1. CuCo7 in P-6m2, no. 187: HISS mean density of states in a window of roughly ±0.2 eV centred on E_F 0.277 states/eV per atom, spin polarisation of the electronic states near the Fermi level -28.05 %, largest on-site spin moment 2.142 Bohr magnetons
2. Sc2InS in P63/mmc, no. 194: DFT (LDA) mean density of states in a window of roughly ±0.2 eV centred on E_F 0.504 states/eV per atom
3. FeB-type manganese monoboride in Pnma, no. 62, (010)-plane biaxial strain: +0.75%: SCAN mean density of states in a window of roughly ±0.2 eV centred on E_F 0.221 states/eV per atom, spin polarisation of the electronic states near the Fermi level -30.36 %, largest on-site spin moment 2.307 Bohr magnetons
4. L1₂-ordered Pt3Ag, +1% axial strain along [110] at fixed cross-section: DFT-r2SCAN (remark: doubtful) mean density of states in a window of roughly ±0.2 eV centred on E_F 0.901 states/eV per atom
5. W2Ru3Ni in Cm, no. 8, (100)-plane biaxial strain: +2.4%: rev-vdW-DF2 mean density of states in a window of roughly ±0.2 eV centred on E_F 1.105 states/eV per atom
6. VCu2 in Immm: DFT (LDA) mean density of states in a window of roughly ±0.2 eV centred on E_F 0.700 states/eV per atom, average Fermi velocity 2.700 10⁵ m/s
7. Lu3Bi3Al2N in Fmm2, no. 42, fixed Lu3Sc3Al2N cell: DFT-r2SCAN mean density of states in a window of roughly ±0.2 eV centred on E_F 0.407 states/eV per atom
8. Au2Al3 in P-3m1, no. 164: DFT-r2SCAN mean density of states in a window of roughly ±0.2 eV centred on E_F 0.260 states/eV per atom